Computed values

| Crystal | Symmetry | Method | Remark | Result | experiment |
|---|---|---|---|---|---|
| TaPd15Sn4 | No. 123 | r2SCAN | - | mean Bader basin volume (Ta) 12.8 Å³; mean Bader basin volume (Pd) 16.1 Å³; mean Bader basin volume (Sn) 15.7 Å³ | - |
| Zr5Rh3 | P63/mcm | r2SCAN | - | electrons per atom (filled shells, Zr 4d) 3.0; band centre from the Fermi level (filled shells, Zr 4d) -2.17 eV; electrons per atom (filled shells, Rh 4d) 8.3; band centre from the Fermi level (filled shells, Rh 4d) -3.16 eV | - |
| MgFeAlO4 | No. 91 | r2SCAN+U | - | largest spin moment within a sphere 3.84 μB; mean spin splitting in the top 1 eV of filled states 0.014 eV; mean spin splitting in the bottom 1 eV of empty states 0.003 eV; best other order less best altermagnet -0.1 meV per magnetic atom | - |
| NiPtCu2 | No. 12 | r2SCAN | metallic, and in good metals electrons carry most of the heat | bulk over shear modulus 2.69; longitudinal sound speed 4.83 km/s; transverse sound speed 2.41 km/s; mean sound speed 2.70 km/s; Debye temperature 349 K; minimum lattice thermal conductivity 1.0 W/(m K) | - |
| GeS | No. 11 | r2SCAN+rVV10 | - | shear modulus 23.3 GPa; Young's modulus 54.7 GPa; Poisson ratio 0.17; density 4.03 g/cm³; hydrostatic bulk modulus 24.7 GPa; universal anisotropy index 2.3 | GeS (alpha-SnS type, Pnma): bulk modulus 40.7 GPa; GeS (amorphous): density 3.31 g/cm³ (freshly precipitated powder) |
| BiIn2AlS6 | No. 15 | r2SCAN+rVV10 | - | shear modulus 12.4 GPa; Young's modulus 33.4 GPa; Poisson ratio 0.35; density 4.37 g/cm³; hydrostatic bulk modulus 36.1 GPa; universal anisotropy index 2.6 | - |
| NiCu3Al6 | No. 156 | r2SCAN | - | mean Bader charge (Ni) -2.99 e; mean Bader charge (Cu) -2.14 e; mean Bader charge (Al) 1.57 e | - |
| Rb2Zn5Sb4 | No. 63 | r2SCAN+rVV10 | - | electrons per atom (filled shells, Sb 5p) 4.6; band centre from the Fermi level (filled shells, Sb 5p) -2.59 eV | - |
| C10H14O5 | No. 2 | HSE06 | - | calculated band gap 4.53 eV | - |
| CsCdBr2F | No. 123 | r2SCAN+SOC | - | r2SCAN gap with the coupling 2.22 eV | - |
| CaMnO2Cl | No. 12 | r2SCAN+U | - | electron density of states mass 2.4 m_e; effective density of conduction states at 300 K 9.1e+19 per cm³; distance to the next conduction band of its spin 2.25 eV; hole mass 6.2 m_e; hole density of states mass 16 m_e; effective density of valence states at 300 K 1.7e+21 per cm³ | - |
| In4Sn2Bi5 | C2/m | r2SCAN+rVV10 | - | reflectance (450 nm) 72 %; reflectance (550 nm) 76 %; reflectance (633 nm) 77 %; reflectance (650 nm) 77 % | - |
| ScIr2Ga | P4/mmm | r2SCAN | - | states at the Fermi level per eV per atom of its element (Sc 3d) 0.082; states at the Fermi level per eV per atom of its element (Ir 5d) 0.52; states at the Fermi level per eV per atom of its element (Ga 4s) 0.013; states at the Fermi level per eV per atom of its element (Ga 4p) 0.10 | - |
| CuMgPtO4 | No. 74 | r2SCAN | - | log moment slope with log volume 0.15; hydrostatic bulk modulus 146 GPa | - |
| NaScVBr6 | No. 163 | r2SCAN+U+rVV10 | - | mean electron effective mass 9.10 electron masses | - |
| BaAgIn | No. 12 | r2SCAN | - | calculated band gap 0.00 eV | - |
| Li4CuNBr2 | No. 71 | r2SCAN | - | mean Bader basin volume (Li) 3.7 Å³; mean Bader basin volume (Cu) 21.6 Å³; mean Bader basin volume (N) 20.9 Å³; mean Bader basin volume (Br) 40.1 Å³ | - |
| CaAlAtO6 | No. 163 | r2SCAN | - | nearest neighbours (Al–O) 1.91 Å; nearest neighbours (At–O) 1.99 Å; nearest neighbours (Ca–O) 2.40 Å | - |
| Fe2B3 | P63/mmc | r2SCAN | - | nearest neighbours (B–B) 1.77 Å; nearest neighbours (Fe–B) 2.04 Å | - |
| Na3LiZnTeO6 | No. 5 | r2SCAN | - | volume 10.9 Å³ per atom | - |
| Rb2CaBe2Se4 | C2/m | r2SCAN+rVV10 | - | mean electron effective mass 0.46 electron masses | - |
| Li3SmY2Se6 | No. 12 | r2SCAN shifted to the HSE06 gap | 4f levels left out | calculated onset above band gap 1.12 eV; onset of direct absorption at 10 per μm 3.51 eV; direct absorption at 589 nm 0.00 per μm; efficiency of an ideal solar cell 0.5 μm thick by direct absorption 1.1 % | - |
| Ca2Ir2Al | C2/c | r2SCAN | - | mean interband ε2 from 800 to 2500 nm 24 | - |
| Rb6Te2O9 | No. 15 | r2SCAN | - | shear modulus 12.2 GPa; Young's modulus 32.3 GPa; Poisson ratio 0.32; density 4.28 g/cm³; hydrostatic bulk modulus 30.3 GPa; universal anisotropy index 1.2 | - |
| EuRuOsP2 | No. 119 | r2SCAN | - | unscreened plasma energy of free electrons 3.63 eV; least unscreened plasma energy over polarisations 3.53 eV; lowest plasmon 19.24 eV; sunlight absorbed by an opaque piece 52 %; daylight through a 10 nm film 34 %; width of hyperbolic range 0.00 eV | - |
| ZnPtO3 | R-3 | r2SCAN | - | hole mass (in the ab plane) 1.6 m_e; hole mass (along c) 2.8 m_e | - |
| RhIr4 | No. 166 | r2SCAN | - | resistivity times mean free path along worst axis 4.63 ×10⁻¹⁶ Ω m² | - |
| KGa3 | No. 119 | r2SCAN | - | mean electron effective mass 0.80 electron masses | - |
| Na2Sc2Bi2O | I4/mmm | r2SCAN | - | interband ε2 (3 eV) 11; interband ε2 (5 eV) 4.9 | - |
| AgPu(SO4)2 | No. 12 | r2SCAN | - | volume 14.3 Å³ per atom | - |
| Rh4Zn2GaSi | No. 123 | r2SCAN | - | elastic constant (C11) 353 GPa; elastic constant (C12) 156 GPa; elastic constant (C13) 159 GPa; elastic constant (C33) 341 GPa; elastic constant (C44) 96.6 GPa; elastic constant (C66) 95.6 GPa | - |
| CsUCl5 | C2/c | r2SCAN+U | - | energy above hull 37 meV/atom; density 3.71 g/cm³ | - |